## pristine TiN(100), WF6 adsorbed on a full inhibitor layer of acetic acid (bound by AcOH → C2H3O2* + ½ H2; 5.6 per nm²), 1.78 nm² supercell
transition-state theory on rev-vdW-DF2//r2SCAN+rVV10 results
remark: not checked against measurements; its electronic state is in doubt; the adsorbed precursor is ionized, so this holds only at about one per cell; with estimated vibrations
Arrhenius E<sub>a</sub> for molecular desorption at 400 °C: 0.68 eV
log10(k<sub>des</sub>/s⁻¹) for molecular desorption at 250 °C: 8.9
log10(k<sub>des</sub>/s⁻¹) for molecular desorption at 400 °C: 10.4
log10(k<sub>des</sub>/s⁻¹) for molecular desorption at 550 °C: 11.3

## amorphous Al<sub>2</sub>O<sub>3</sub> surface with an OH density of 7.2 nm⁻², Mo(C6H6)2 adsorbed on a full inhibitor layer of acetic acid (bound by AcOH + OH* → C2H3O2* + H2O; 5.4 per nm²), less one molecule per cell,, 1.11 nm² supercell
transition-state theory on r2SCAN+rVV10 results
remark: not checked against measurements; a structure isn't fully relaxed; one patch of a glass that a learned potential made; the reference layer relaxed to a lower form; the slab has a lower form; with estimated vibrations
Arrhenius E<sub>a</sub> for molecular desorption at 250 °C: 0.66 eV
log10 of the prefactor of molecular desorption in s⁻¹ at 250 °C: 16.4
log10(k<sub>des</sub>/s⁻¹) for molecular desorption at 150 °C: 8.5
log10(k<sub>des</sub>/s⁻¹) for molecular desorption at 250 °C: 10.1
log10(k<sub>des</sub>/s⁻¹) for molecular desorption at 350 °C: 11.1

## amorphous TiO<sub>2</sub> surface with an OH density of 4.1 nm⁻², trichloro(cyclopentadienyl)hafnium adsorbed, 1.46 nm² supercell
transition-state theory on r2SCAN+rVV10 results
remark: not checked against measurements; one patch of a glass that a learned potential made
Arrhenius E<sub>a</sub> for molecular desorption at 250 °C: 1.69 eV
log10 of the prefactor of molecular desorption in s⁻¹ at 250 °C: 19.2
log10(k<sub>des</sub>/s⁻¹) for molecular desorption at 150 °C: -1.0
log10(k<sub>des</sub>/s⁻¹) for molecular desorption at 250 °C: 2.9
log10(k<sub>des</sub>/s⁻¹) for molecular desorption at 350 °C: 5.5
log10(k<sub>des</sub>/s⁻¹) for molecular desorption at 450 °C: 7.3

## NH<sub>2</sub>/NH-terminated amorphous Si<sub>3</sub>N<sub>4</sub> (4.3 NH<sub>2</sub>/nm², 4.3 NH/nm²), tetrakis(ethylmethylamido)hafnium adsorbed on a full inhibitor layer of acetic acid (bound by AcOH + NH2* → C2H3O2* + NH3; 4.3 per nm²), less one molecule per cell,, 1.16 nm² supercell
transition-state theory on ωB97M-V//r2SCAN+rVV10 results
remark: not checked against measurements; crowded by its periodic images; one patch of a glass that a learned potential made; the slab has a lower form; with estimated vibrations
Arrhenius E<sub>a</sub> for molecular desorption at 250 °C: 1.27 eV
log10(k<sub>des</sub>/s⁻¹) for molecular desorption at 150 °C: 7.1
log10(k<sub>des</sub>/s⁻¹) for molecular desorption at 250 °C: 10.0
log10(k<sub>des</sub>/s⁻¹) for molecular desorption at 350 °C: 12.0

## Ru (0001), bare, HfI4 adsorbed on a full inhibitor layer of butanal (bound by butanal → C4H7O* + ½ H2; 3.8 per nm²), less one molecule per cell,, 1.57 nm² supercell
transition-state theory on rev-vdW-DF2//r2SCAN+rVV10 results
remark: not checked against measurements; with estimated vibrations
Arrhenius E<sub>a</sub> for molecular desorption at 250 °C: 2.10 eV
log10(k<sub>des</sub>/s⁻¹) for molecular desorption at 150 °C: -6.5
log10(k<sub>des</sub>/s⁻¹) for molecular desorption at 250 °C: -1.7
log10(k<sub>des</sub>/s⁻¹) for molecular desorption at 350 °C: 1.5

## W (110), bare, MoCl5 adsorbed on a full inhibitor layer of 2,2,6,6-tetramethyl-3,5-heptanedione (enol) (bound by Hthd → C11H19O2* + ½ H2; 1.3 per nm²), 1.48 nm² supercell
transition-state theory on rev-vdW-DF2//r2SCAN+rVV10 results
remark: not checked against measurements; with estimated vibrations
Arrhenius E<sub>a</sub> for molecular desorption at 400 °C: 2.30 eV
log10(k<sub>des</sub>/s⁻¹) for molecular desorption at 250 °C: -3.5
log10(k<sub>des</sub>/s⁻¹) for molecular desorption at 400 °C: 1.5
log10(k<sub>des</sub>/s⁻¹) for molecular desorption at 550 °C: 4.6

## amorphous SiO<sub>2</sub> surface with an OH density of 4.1 nm⁻², methoxo(methyl)bis(methylcyclopentadienyl)hafnium adsorbed on a full inhibitor layer of acetic acid (bound by AcOH + OH* → C2H3O2* + H2O; 3.4 per nm²), 1.45 nm² supercell
transition-state theory on ωB97M-V//r2SCAN+rVV10 results
remark: not checked against measurements; one patch of a glass that a learned potential made; the slab has a lower form; with estimated vibrations
Arrhenius E<sub>a</sub> for molecular desorption at 250 °C: 0.86 eV
log10(k<sub>des</sub>/s⁻¹) for molecular desorption at 150 °C: 8.4
log10(k<sub>des</sub>/s⁻¹) for molecular desorption at 250 °C: 10.4
log10(k<sub>des</sub>/s⁻¹) for molecular desorption at 350 °C: 11.7

## amorphous HfO<sub>2</sub> surface with an OH density of 6.7 nm⁻², bis(ethylcyclopentadienyl)ruthenium adsorbed on a full inhibitor layer of butylphosphonic acid (bound by BuPO3H2 + OH* → PC4H10O3* + H2O; 3.3 per nm²), less one molecule per cell,, 1.19 nm² supercell
transition-state theory on ωB97M-V//r2SCAN+rVV10 results
remark: not checked against measurements; one patch of a glass that a learned potential made; with estimated vibrations
Arrhenius E<sub>a</sub> for molecular desorption at 250 °C: 1.39 eV
log10(k<sub>des</sub>/s⁻¹) for molecular desorption at 150 °C: 1.6
log10(k<sub>des</sub>/s⁻¹) for molecular desorption at 250 °C: 4.8
log10(k<sub>des</sub>/s⁻¹) for molecular desorption at 350 °C: 6.9

## Mo (110), bare, diethylzinc adsorbed on a full inhibitor layer of aniline (bound by aniline → C6H6N* + ½ H2; 2.6 per nm²), 1.54 nm² supercell
transition-state theory on r2SCAN+rVV10 results
remark: not checked against measurements; with estimated vibrations
Arrhenius E<sub>a</sub> for molecular desorption at 250 °C: 0.54 eV
log10 of the prefactor of molecular desorption in s⁻¹ at 250 °C: 17.0
log10(k<sub>des</sub>/s⁻¹) for molecular desorption at 150 °C: 10.6
log10(k<sub>des</sub>/s⁻¹) for molecular desorption at 250 °C: 11.8
log10(k<sub>des</sub>/s⁻¹) for molecular desorption at 350 °C: 12.6

## amorphous MoO<sub>3</sub>, OH coverage 4.1 nm⁻² (native MoOx model), HfCl4 adsorbed on a full inhibitor layer of (dimethylamino)trimethylsilane (bound by SiMe3(NMe2) + H* → SiC3H9* + C2H7N; 2.7 per nm²), 1.46 nm² supercell
transition-state theory on HSE06-D3(BJ)//r2SCAN+rVV10 results
remark: not checked against measurements; one patch of a glass that a learned potential made; with estimated vibrations
Arrhenius E<sub>a</sub> for molecular desorption at 250 °C: 0.94 eV
log10(k<sub>des</sub>/s⁻¹) for molecular desorption at 150 °C: 6.6
log10(k<sub>des</sub>/s⁻¹) for molecular desorption at 250 °C: 8.8
log10(k<sub>des</sub>/s⁻¹) for molecular desorption at 350 °C: 10.2

## native oxide of tungsten, modeled as amorphous WO<sub>3</sub> with 4.1 OH per nm², (dimethylamino)trimethylsilane adsorbed, 1.46 nm² supercell
transition-state theory on ωB97M-V//r2SCAN+rVV10 results
remark: not checked against measurements; one patch of a glass that a learned potential made
Arrhenius E<sub>a</sub> for molecular desorption at 250 °C: 0.74 eV
log10(k<sub>des</sub>/s⁻¹) for molecular desorption at 150 °C: 10.7
log10(k<sub>des</sub>/s⁻¹) for molecular desorption at 250 °C: 12.4